First-principles data

C1 Ga2 N1 Zr6 (C2/m, #12), superlattice period 1 + 1
functional: r2SCAN meta-GGA
average distance between N and its 6 nearest neighbours: 2.286 Å
average distance between C and its 6 nearest neighbours: 2.303 Å